DFT results

r2SCAN run on B-type Dy2O3, (2 0 -1) surface finished: surface energy = 0.95 J/m²
r2SCAN run on SrW6O12 (R-3), (3-1-21) surface (remark: perhaps lowered by a distortion) finished: surface energy = 1.36 J/m²
r2SCAN+U+rVV10 run on Cu2O3 (Fdd2), (1 1 1) surface finished: surface energy = 1.14 J/m²
r2SCAN run on Co16Si7BP8 (P1), (102) surface, no spin finished: surface energy = 2.19 J/m²